Calculations on ScCu2YTe4 (No. 10) with HSE06 + SOC yield an intrinsic Seebeck coefficient at room temperature of 134 μV K⁻¹, an intrinsic Seebeck coefficient at 600 K of 85 μV K⁻¹ and an intrinsic Seebeck coefficient at 900 K of 78 μV K⁻¹.
With DFT-r2SCAN, we obtain for Bi2Pd2ZrMg (No. 122) (at 600 K) a size of cubic forces relative to harmonic forces in per cent for classical thermal motion of 24, a four-phonon scattering as a percentage of all scattering of heat-carrying phonons of 11 and a percentage of κ_lat carried by phonon coherences of 6.
With DFT-r2SCAN, we obtain for Al7C3N3 (No. 186) (at 600 K) a size of cubic forces relative to harmonic forces in per cent for classical thermal motion of 19, a four-phonon scattering as a percentage of all scattering of heat-carrying phonons of 7 and a percentage of κ_lat carried by phonon coherences of 5.
Calculations on negative charge carriers (e⁻) in Ga2In6PdO8 (No. 225) with r2SCAN + SOC yield a Seebeck coefficient at 900 K and a carrier concentration of 1e+18 cm⁻³ of -426 μV K⁻¹, a Seebeck coefficient at 900 K and a carrier concentration of 1e+19 cm⁻³ of -236 μV K⁻¹ and a Seebeck coefficient at 900 K and a carrier concentration of 1e+20 cm⁻³ of -96 μV K⁻¹.
Calculations on negative charge carriers (e⁻) in Cu2CaS2 (No. 164) with HSE06 + SOC yield a Seebeck coefficient at 900 K and a carrier concentration of 1e+18 cm⁻³ of -470 μV K⁻¹, a Seebeck coefficient at 900 K and a carrier concentration of 1e+19 cm⁻³ of -280 μV K⁻¹ and a Seebeck coefficient at 900 K and a carrier concentration of 1e+20 cm⁻³ of -148 μV K⁻¹.
With r2SCAN+rVV10, we obtain for CuAu-I ordered InGaAs2 (P-4m2) (at 600 K) a lattice thermal conductivity along the a axis of 9.4 W/m·K, a κ_lat (b axis) of 9.4 W/m·K and a κ_L,c of 8.3 W/m·K.
Calculations on negative charge carriers (e⁻) in ordered In0.875Al0.125P (No. 216) with PBEsol on HSE06 bands yield a maximum phonon energy of 50 meV.
With HSE06 + SOC, we obtain for negative charge carriers (e⁻) in potassium yttrium pentafluoride (No. 62) a Seebeck coefficient at room temperature and a carrier concentration of 1e+18 cm⁻³ of -418 μV K⁻¹, a Seebeck coefficient at room temperature and a carrier concentration of 1e+19 cm⁻³ of -224 μV K⁻¹ and a Seebeck coefficient at room temperature and a carrier concentration of 1e+20 cm⁻³ of -69 μV K⁻¹.